Calculated properties

Q: What does a collision-limit estimate on PBE0-D3(BJ) give for the gas-phase reaction GaH2(OiPr) → GaH(OiPr) + H (remark: not checked against measurements)?
A: The maximum possible log10 k∞ at 200 °C, k∞ in s⁻¹ is -18.5, the maximum possible log10 k∞ at 300 °C, k∞ in s⁻¹ is -12.3 and the maximum possible log10 k∞ at 400 °C, k∞ in s⁻¹ is -8.0.

Task: estimate the a collision-limit estimate on CCSD(T)//PBE0-D3(BJ) result for the gas-phase reaction ZnFCl → ZnF + Cl (remark: not checked against measurements).
Answer: maximum possible log10 k∞ at 200 °C, k∞ in s⁻¹ -30.8, maximum possible log10 k∞ at 300 °C, k∞ in s⁻¹ -22.6 and maximum possible log10 k∞ at 400 °C, k∞ in s⁻¹ -16.8

Q: What does a collision-limit estimate on PBE0-D3(BJ) give for the gas-phase reaction Ge(OAc)2 → Ge(OAc) + OAc (remark: not checked against measurements)?
A: The maximum possible log10 k∞ at 200 °C, k∞ in s⁻¹ is -22.7, the maximum possible log10 k∞ at 300 °C, k∞ in s⁻¹ is -15.3 and the maximum possible log10 k∞ at 400 °C, k∞ in s⁻¹ is -10.1.

Task: estimate the a collision-limit estimate on CCSD(T)//PBE0-D3(BJ) result for the gas-phase reaction GaEt3(NH2Me) → GaEt3 + MeNH2 (remark: not checked against measurements).
Answer: maximum possible log10 k∞ at 200 °C, k∞ in s⁻¹ 9.2, maximum possible log10 k∞ at 300 °C, k∞ in s⁻¹ 10.8 and maximum possible log10 k∞ at 400 °C, k∞ in s⁻¹ 11.9

Q: What does a collision-limit estimate on ωB97M(2)//PBE0-D3(BJ) give for the gas-phase reaction HfCl3(NEtMe) → HfCl3 + NEtMe (remark: not checked against measurements)?
A: The maximum possible log10 k∞ at 200 °C, k∞ in s⁻¹ is -26.1, the maximum possible log10 k∞ at 300 °C, k∞ in s⁻¹ is -18.2 and the maximum possible log10 k∞ at 400 °C, k∞ in s⁻¹ is -12.7.

Task: estimate the a collision-limit estimate on PBE0-D3(BJ) result for the gas-phase reaction Si(NHiPr)(OMe)3 → Si(OMe)3 + NHiPr (remark: not checked against measurements).
Answer: maximum possible log10 k∞ at 200 °C, k∞ in s⁻¹ -28.0, maximum possible log10 k∞ at 300 °C, k∞ in s⁻¹ -19.5 and maximum possible log10 k∞ at 400 °C, k∞ in s⁻¹ -13.6

Q: What does a collision-limit estimate on r2SCAN-D4//PBE0-D3(BJ) give for the gas-phase reaction InMe3(NCMe) → InMe3 + MeCN (NCMe: acetonitrile) (remark: not checked against measurements)?
A: The maximum possible log10 k∞ at 200 °C, k∞ in s⁻¹ is 12.0 and the maximum possible log10 k∞ at 300 °C, k∞ in s⁻¹ is 12.9.

Q: What does a collision-limit estimate on r2SCAN-D4//PBE0-D3(BJ) give for the gas-phase reaction GeMe3(OiPr) → GeMe3 + OiPr (remark: not checked against measurements)?
A: The maximum possible log10 k∞ at 200 °C, k∞ in s⁻¹ is -21.6, the maximum possible log10 k∞ at 300 °C, k∞ in s⁻¹ is -14.4 and the maximum possible log10 k∞ at 400 °C, k∞ in s⁻¹ is -9.4.

Task: estimate the a collision-limit estimate on ωB97M-V//PBE0-D3(BJ) result for the gas-phase reaction NbF4(NEt2) → NbF4 + NEt2 (remark: not checked against measurements).
Answer: maximum possible log10 k∞ at 200 °C, k∞ in s⁻¹ -12.3, maximum possible log10 k∞ at 300 °C, k∞ in s⁻¹ -6.7 and maximum possible log10 k∞ at 400 °C, k∞ in s⁻¹ -2.7

Task: estimate the a collision-limit estimate on ωB97M-V//PBE0-D3(BJ) result for the gas-phase reaction GeEtCl3 → GeEtCl2 + Cl (remark: not checked against measurements).
Answer: maximum possible log10 k∞ at 200 °C, k∞ in s⁻¹ -25.9, maximum possible log10 k∞ at 300 °C, k∞ in s⁻¹ -18.4 and maximum possible log10 k∞ at 400 °C, k∞ in s⁻¹ -13.1

Task: estimate the a collision-limit estimate on ωB97M(2)//PBE0-D3(BJ) result for the gas-phase reaction Ru(CO)4(py) → Ru(CO)3(py) + CO (py: pyridine) (remark: not checked against measurements).
Answer: maximum possible log10 k∞ at 200 °C, k∞ in s⁻¹ 5.1, maximum possible log10 k∞ at 300 °C, k∞ in s⁻¹ 7.3 and maximum possible log10 k∞ at 400 °C, k∞ in s⁻¹ 8.8

Q: What does a collision-limit estimate on r2SCAN-D4//PBE0-D3(BJ) give for the gas-phase reaction TaHF4 → TaHF3 + F (remark: not checked against measurements)?
A: The maximum possible log10 k∞ at 200 °C, k∞ in s⁻¹ is -47.6, the maximum possible log10 k∞ at 300 °C, k∞ in s⁻¹ is -36.1 and the maximum possible log10 k∞ at 400 °C, k∞ in s⁻¹ is -28.1.